With DFT-LDA, we obtain for a bilayer of MoSSe (S-Mo-Se from the bottom) on MoSSe (Se-Mo-S from the bottom) midway between AbA BcB and AbA CaC stacking (under a vertical pressure of 1 GPa, sites lettered from the bottom, anions in capitals) (remark: not checked against measurements) a total energy (enthalpy under pressure) referenced to AbA BcB stacking of 28.69 meV per unit cell and a vertical distance between the nearest atomic planes of adjacent layers of 2.873 Å.